DFT results

Crystal	Space group	Case	Functional	Remark	Result
amorphous In-Ga-Zn oxide (In:Ga:Zn = 1:3:6)	-	Ga atom (neighbours O at 1.85, 1.87 and 1.88 Å; H at 1.64 Å; nearest metal Zn at 3.07 Å; 1.64 Å from the defect) at an O vacancy holding one H (charge +1; as H on metal; the missing O was bonded to 1 Ga and 3 Zn; nearest metals Ga at 1.8 Å, Zn at 2.0 Å, Zn at 2.3 Å, Zn at 2.8 Å and Ga at 3.4 Å)	r²SCAN	such values missed their lab check; a learned potential made the glass	quadrupole coupling C_Q of ⁷¹Ga -12.1 MHz; field-gradient asymmetry η 0.50
[Ti(C<sub>2</sub>H<sub>3</sub>O<sub>2</sub>)<sub>2</sub>(OH)<sub>3</sub>]⁻ in aqueous solution	-	distorted octahedral, singlet, ligand bound by 3 carboxyl O; ligand, in any protonation state: acetate	B3LYP-D4/C-PCM with no outer waters	-	O-H bond length of the most positive H 0.969 Å; zero-point energy 365.9 kJ/mol; coordination number of Ti 6
HfO<sub>2</sub>(-111) (monoclinic, fluorinated, F coverage 18.3 nm⁻²)	-	surface Hf atom (bonded to 4 F and 4 O; 2.2 Å below the adsorbate-free surface's top heavy atom) beside intact adsorbed trisilylamine, surface coverage 0.76 nm⁻²	PBEsol ΔSCF on r²SCAN+rVV10 geometries	its lab check passed, but had no case like this; the surface is metastable, as it has a lower form; its calibration, in a metal, may not carry over; a bond of the surface opens; less sure for a transition metal in a compound	core-level Hf 4f7/2 binding energy (from the vacuum level of the adsorbate-free surface, calibrated to one measured line) 24.22 eV
reaction Ni(iPr-amd)2(g) + SiH3Cl(g) → NiSi(s) + 2 CH3CH(CH3)NCHCH3(g) + 4/3 CH3CCH(g) + 2 HCN(g) + 10/3 H2(g) + HCl(g)	-	iPr-amd: N,N'-diisopropylacetamidinate	r²SCAN+rVV10//rev-vdW-DF2	this method missed its lab check, putting depositions too far uphill	electronic reaction energy 7.30 eV; reaction free energy with each gas at 1 bar (200 °C) 0.71 eV; reaction free energy with each gas at 1 bar (300 °C) -0.45 eV; reaction free energy with each gas at 1 bar (400 °C) -1.62 eV
clean (110)-oriented AlSb surface	-	reaction Si2H6(g) → SiH3* + SiH3* (dissociative adsorption; SiH3 goes to the Sb atom and SiH3 to the Al atom) at two bonded surface atoms (bare Al and bare Sb), 1.61 nm² simulation cell	r²SCAN+rVV10	-	Si-Sb distance at the transition state (a bond that the reaction forms) 2.72 Å; Si-Al distance at the transition state (a bond that the reaction forms) 2.63 Å; Si-Si distance at the transition state (a bond that the reaction breaks) 2.64 Å; lower bound on the transition state's imaginary frequency 203 cm-1
clean (100) surface of germanium with p(2×2) ordering of buckled dimers	-	C atom (bonded to O and 2 C, and to Ge of the surface) of intact adsorbed hexafluoroacetylacetone (enol), surface coverage 0.78 nm⁻²	PBEsol ΔSCF on r²SCAN+rVV10 geometries	not checked against measurements	core-level C 1s binding-energy shift (relative to C bonded to O and 2 C in gaseous Hhfac, 1.31, 1.36 and 1.52 Å from its heavy neighbours) -3.38 eV
Co substituting for Ni at the Σ3 (111)[1-10] symmetric tilt grain boundary in CsCl-type NiAl	-	1.76 solute atoms per nm²	PBEsol + Landauer transport	the same calculation in r2SCAN missed its lab check on pure metals' clean boundaries; what a magnetic solute adds depends strongly on the functional; the functionals differ on the solute's moment; may not be converged; its magnetic state is unsure	specific resistance added to the clean boundary's 0.053 fΩ m²; specific resistance 0.732 fΩ m²; mean electron reflection probability 44.3 %; Landauer conductance per area 0.6049 ×10¹⁵ S/m²
uncovered (110) face of tantalum	-	surface Ta atom (bonded to H and 10 Ta; level with the adsorbate-free surface's top heavy atom; one of 2 alike) beside reacted SiHCl3 (split into ClSi (on Ta), H (on Ta) and 2 × Cl (on Ta)), surface coverage 0.81 nm⁻²	r²SCAN ΔSCF on r²SCAN+rVV10 geometries	its lab check passed, but had no case like this; other products may be lower	core-level Ta 4f7/2 binding energy (from the Fermi level, calibrated to one measured line) 21.88 eV; core-level Ta 4f7/2 binding-energy shift (relative to the substrate's own line) 0.31 eV; initial-state part of the Ta 4f7/2 shift (relative to the substrate's own line) 0.41 eV; final-state (screening) part of the Ta 4f7/2 shift (relative to the substrate's own line) -0.10 eV
ZrC	Fm-3m, #225	vacancy-mediated migration of gold, substitutional on the C site, paired with V_C	RPBE on r²SCAN geometries	not checked against measurements; activation energies built on it missed their lab check	migration barrier (in all three dimensions) 3.25 eV; top of the highest hop in which the guest moves (above the lowest guest-vacancy pair) 2.13 eV
hydroxylated anatase TiO<sub>2</sub>(001) with 4.7 terminal OH/nm²	-	reaction O-Ti(NEtMe)3* + H2O → O-Ti(NEtMe)2(OH)* + HNEtMe (co-reactant's ligand exchange; following O-H* + Ti(NEtMe)4 → O-Ti(NEtMe)3* + HNEtMe; the grafted Ti is bonded to one O of the surface), 1.28 nm² simulation cell	RPBE//r²SCAN+rVV10	r2SCAN+rVV10 missed its lab check on barriers; a barrierless path may exist; a higher saddle may lie on the way; the saddle covers only a later part of the step; the saddle covers only part of the step; the starting surface has a lower form	reverse barrier (from an intermediate) 0.26 eV
gas-phase ion-pair formation e⁻ + Bi(NMe2) → Bi⁻ + NMe2⁺ (rearranged) + e⁻	-	-	PBE0-D3(BJ)//ωB97X-D3(BJ)	not checked against measurements; a ground state's spin is unsure	thermochemical threshold energy at 0 K 6.31 eV
Si-O bond-breaking step in the wet etch of Si(CH<sub>3</sub>)(OH)<sub>2</sub>-OSi(OH)<sub>3</sub> (low-k organosilicate glass cluster model) by aqueous HF with H<sub>3</sub>PO<sub>4</sub>	-	associative reaction path, 1 M etchant as a preformed complex, 3 added explicit waters	PBE0-D3(BJ)/SMD//B3LYP-D4	this method missed its lab check	Gibbs energy of the reactant complex relative to the separated reactants (25 °C) 6.6 kJ/mol; Gibbs energy of the first transition state relative to the separated reactants (Si-F forms and H transfer, 25 °C) 59.3 kJ/mol; Gibbs energy of the intermediate relative to the separated reactants (adduct, 25 °C) 48.5 kJ/mol; Gibbs energy of the product complex relative to the separated reactants (25 °C) 5.1 kJ/mol
Si(OH)<sub>2</sub>F–OSi(OH)<sub>3</sub> + H2O (aqueous Si–O cleavage, SiO<sub>2</sub> cluster model)	-	without additional explicit water molecules, etchant 1 mol L⁻¹, associative route	ωB97M-V/SMD//B3LYP-D4	this method missed its lab check	Gibbs energy barrier at 25 °C (largest rise from the reactants or any minimum reached first) 127.2 kJ/mol; log10 of the Eyring rate per bond in s⁻¹ (25 °C, in pure water) -9.5
amorphous InGaZnO4	-	O atom (bonded to 2 In and 1 Ga; 3.53 Å from the defect) at an O vacancy holding two H (charge 0; as one H on metal and a hydroxyl; the missing O was bonded to 3 In; nearest metals In at 2.0 Å, In at 2.2 Å, In at 2.3 Å, Zn at 3.0 Å and In at 3.2 Å)	LAK on r²SCAN geometries	such values missed their lab check; a learned potential made the glass; includes a lasting rearrangement of the glass	quadrupole coupling C_Q of ¹⁷O 5.05 MHz
SiH3SiH2 adsorbed on Si-terminated TaSi2(10-12) precovered with 7.9 Br per nm²	-	1.53 nm² cell	rev-vdW-DF2	this method missed its lab check on clean surfaces; the surface itself rearranges; an adsorbed state may be short-lived; the layer has a lower arrangement that the search missed; may include a further rebuilding of the surface	formation energy (against SiH4(g) and H2(g)) 0.59 eV
the reaction (CH3)3CNH2* → CH3C(CH2)(CH3)NH2* + H* on Ru(0001) precovered with 4.9 C2H5 per nm²	-	1.02 nm² cell	rev-vdW-DF2	this method missed its lab check on clean surfaces' barriers; the layer has a lower arrangement that the search missed; the layer rearranges into a higher form than its reference, and a lower one may exist; the search may have missed a lower arrangement of the layer; any barrier to entering the layer is left out	energy of the transition state relative to the gas-phase reactant 0.21 eV